HSE12 gives the (0 1 0) PbSnSTe surface (space group P2<sub>1</sub>/m, monoclinic) (thickness t = 6.5 Å) an electron affinity of 3.76 eV. optB88-vdW predicts that the (11-20) InGa<sub>2</sub>N<sub>2</sub>As surface (space group P3m1, trigonal) (thickness t = 3.6 Å) has an electron affinity of 3.45 eV.